First-principles data

At the r²SCAN level, TmP5 in P21/m shows a hole effective mass at 11 degrees from the crystallographic a direction of 0.57 mₑ, a hole effective mass along the b axis of 0.62 mₑ and an effective mass of holes at 11° to the ab-plane normal of 1.3 mₑ.